Computed values

formula, space group, case, method, remark, result
Rb2SrCaAsP, Pm, -, hybrid DFT (HSE06), -, shortest bond length from As to its first coordination sphere 3.042 Å; d_max from As to its first coordination shell 3.433 Å
AsSe, P2_1/c, -, r²SCAN+D3(BJ), -, shortest bond length from As to its first coordination sphere 2.381 Å; d_max from As to its first coordination shell 2.587 Å
W2Mo2P5As3, Cm, -, DFT (r2SCAN), -, shortest bond length from As to its first coordination sphere 2.261 Å; d_max from As to its first coordination shell 2.613 Å
AsS, C2/c, -, rev-vdW-DF2, -, shortest bond length from As to its first coordination sphere 2.272 Å; d_max from As to its first coordination shell 2.281 Å
K3Ag2AuAs2, C2/m, -, DFT (r2SCAN), -, shortest bond length from As to its first coordination sphere 2.518 Å; d_max from As to its first coordination shell 2.557 Å
In5GaN2As4, Cm, -, DFT (r2SCAN), -, shortest bond length from As to its first coordination sphere 2.533 Å; d_max from As to its first coordination shell 2.811 Å
In2Al6As6BiSb, Cm, -, hybrid DFT (HSE06), -, shortest bond length from As to its first coordination sphere 2.451 Å; d_max from As to its first coordination shell 2.650 Å
In5Ga3As5Sb3, R3m, +2.4% biaxial strain in the (0001) plane, DFT (r2SCAN), doubtful: the differences between the cells may be largely numerical noise or rounding, shortest bond length from As to its first coordination sphere 2.460 Å
K3NaAu2As2, Pm, -, hybrid DFT (HSE06), -, shortest bond length from As to its first coordination sphere 2.499 Å; d_max from As to its first coordination shell 2.503 Å
CaCu6As2, P4/mmm, shear strain of +1.12% between the [110] and [001] directions, DFT (r2SCAN), "doubtful: the k-mesh, or the interpolation on it, may be too coarse", shortest bond length from As to its first coordination sphere 2.397 Å; d_max from As to its first coordination shell 2.402 Å